[DD-PBE0 on HSE06 geometries] aluminium nitride (AlN), (Ca_Al + Mg_Al) complex, charge +1, spin 3/2, about Cs symmetry, nucleus: Al with 4 N at 1.85 to 1.95 Å, 4.08 Å from the atom with the most spin, mean of 2 alike (remark: a state with opposed spins is lower; the ground state is unsure; the isotropic part lacks core polarization): isotropic ²⁷Al HFCC = -7.17 MHz, axial part b of the aluminum-27 hyperfine interaction (A∥ = A_iso + 2b) = 0.31 MHz
[DD-PBE0 on HSE06 geometries] alpha-aluminum(III) oxide (No. 167), (Hf_Al + La_Al) complex, charge +2, spin 1/2, about C1 symmetry, nucleus: Al with 6 O at 1.77 to 2.23 Å, 2.23 Å from the atom with the most spin (remark: the isotropic part lacks core polarization): isotropic ²⁷Al HFCC = -22.2 MHz, axial part b of the aluminum-27 hyperfine interaction (A∥ = A_iso + 2b) = 0.38 MHz